At the r2SCAN on HSE06 geometries level, a substitutional Mo atom in carbon (C) [Fd-3m] (charge -1, spin 1/2, about D2d symmetry, nucleus: C with 4 C at 1.53 to 1.55 Å, 4.38 Å from the atom with the most spin, mean of 4 alike) (remark: in a test radical the isotropic part was over 25% off the all-electron value) shows a ¹³C isotropic hyperfine parameter a_iso of 2.95 MHz and an anisotropic ¹³C HFC A_aniso (A∥ = A_iso + 2A_aniso) of 0.26 MHz.
According to r2SCAN on HSE06 geometries, P replacing Si next to Mg replacing Si in 4H-silicon carbide [P63mc] (4H polytype, charge 0, spin 1/2, on the quasi-cubic site of Si and the quasi-cubic site of Si, about C1 symmetry, nucleus: C with 4 Si at 1.88 to 1.90 Å, 2.87 Å from the atom with the most spin) (remark: in a test radical the isotropic part was over 25% off the all-electron value) has a ¹³C isotropic hyperfine parameter a_iso of 18.2 MHz and an anisotropic ¹³C HFC A_aniso (A∥ = A_iso + 2A_aniso) of 6.53 MHz.